Simulation summary

Q: What does r2SCAN+rVV10 give for the reaction Si-O-H* + SiCl4 → Si-O-SiCl3* + HCl (next cycle's ligand exchange; following O-H* + SiCl4 → O-SiCl3* + HCl and then O-SiCl3* + H2O → O-SiCl2(OH)* + HCl and then O-SiCl2(OH)* + H2O → O-SiCl(OH)2* + HCl and then O-SiCl(OH)2* + H2O → O-Si(OH)3* + HCl; the grafted Si is bonded to one O of the surface) on α-cristobalite SiO<sub>2</sub>(101) surface with 4.9 single silanol groups/nm² (1.63 nm² cell)?
A: The new Si-O bond length in the product is 1.60 Å and the new H-O bond length in the product is 0.96 Å.